Task: estimate the PW6B95-D3(BJ)//ωB97X-D3(BJ) result for the reactant adduct of the vapor-phase abstraction step InF3 + GeH3 → InF2 + GeH3F (spin multiplicity 2) (remark: not checked against measurements).
Answer: enthalpy relative to the separated reactants at 298 K -52.6 kJ/mol

Task: estimate the r²SCAN-D4//ωB97X-D3(BJ) result for the reactant adduct of the vapor-phase abstraction step Nb(CH3)3Cl2 + SiCl3 → Nb(CH3)3Cl + SiCl4 (spin multiplicity 2) (remark: not checked against measurements).
Answer: enthalpy relative to the separated reactants at 298 K -11.1 kJ/mol

Q: What does PW6B95-D3(BJ)//ωB97X-D3(BJ) give for the post-reaction complex of the gas-phase protolysis PtF6 + CH3SH → Pt(CH3S)F5 + HF (in the S = 1 spin state) (remark: not checked against measurements; strong spin-orbit coupling is left out)?
A: The enthalpy relative to the separated reactants at 298 K is -298.7 kJ/mol.

Q: What does PBE0-D3(BJ)//ωB97X-D3(BJ) give for the reactant complex of the gas-phase protolysis ScCp3 + CH3OH → Sc(CH3O)Cp2 + CpH (multiplicity: singlet) (remark: not checked against measurements)?
A: The enthalpy relative to the separated reactants at 298 K is -60.0 kJ/mol.

Q: What does r²SCAN-D4//ωB97X-D3(BJ) give for the reactant complex of the gas-phase protolysis NbH3Cp2 + HCl → NbH3CpCl + CpH (multiplicity: singlet) (remark: not checked against measurements)?
A: The enthalpy relative to the separated reactants at 298 K is -32.7 kJ/mol.

Task: estimate the r²SCAN-D4//ωB97X-D3(BJ) result for the product complex of the vapor-phase ligand redistribution RhF6 + BCl3 → RhClF5 + BCl2F (quartet electronic state) (remark: not checked against measurements).
Answer: enthalpy relative to the separated reactants at 298 K -168.3 kJ/mol

Q: What does PW6B95-D3(BJ)//ωB97X-D3(BJ) give for an intermediate of the gas-phase ligand exchange Ni(acac)2 + Al(CH3)2Cl → Ni(acac)Cl + Al(acac)(CH3)2 (triplet, with both the old and the new bonds; acac: acetylacetonate) (remark: not checked against measurements; a ground state's spin is unsure)?
A: The enthalpy relative to the separated reactants at 298 K is -149.0 kJ/mol.

Q: What does PBE0-D3(BJ)//ωB97X-D3(BJ) give for the reactant complex of the gas-phase ligand exchange MoF5 + AlH(CH3)2 → MoHF4 + Al(CH3)2F (doublet) (remark: not checked against measurements)?
A: The enthalpy relative to the separated reactants at 298 K is -127.9 kJ/mol.

Q: What does r²SCAN-D4//ωB97X-D3(BJ) give for the reactant complex of the gas-phase ligand exchange Cu(P(CH3)3)(acac) + SiH3N(CH3)2 → Cu(N(CH3)2)(P(CH3)3) + SiH3OC(CH3)(CHC(CH3)(O)) (singlet; acac: acetylacetonate) (remark: not checked against measurements)?
A: The enthalpy relative to the separated reactants at 298 K is -45.8 kJ/mol.

Task: estimate the r²SCAN-D4//ωB97X-D3(BJ) result for the reactant complex of the gas-phase protolysis Sc(Me-amd)Cp2 + N2H4 → Sc(NH2NH)Cp2 + HMe-amd (singlet; HMe-amd: N,N'-dimethylacetamidine, Me-amd: N,N'-dimethylacetamidinate) (remark: not checked against measurements).
Answer: enthalpy relative to the separated reactants at 298 K -41.4 kJ/mol

Q: What does r²SCAN-D4//ωB97X-D3(BJ) give for the pre-reactive complex for gas-phase ligand exchange between MoOF4 and Zn(C2H5)2 to form MoO(C2H5)F3 and Zn(C2H5)F (multiplicity: singlet) (remark: not checked against measurements)?
A: The enthalpy relative to the separated reactants at 298 K is -27.5 kJ/mol.

Q: What does PW6B95-D3(BJ)//ωB97X-D3(BJ) give for the reactant complex of the gas-phase ligand exchange SiH3OCH3 + AlH3 → SiH4 + AlH2(CH3O) (singlet) (remark: not checked against measurements)?
A: The enthalpy relative to the separated reactants at 298 K is -88.1 kJ/mol.